Sn<sub>2</sub>GeSi (#122) by HSE06+D3 => formation energy from the elements 0.1 eV per atom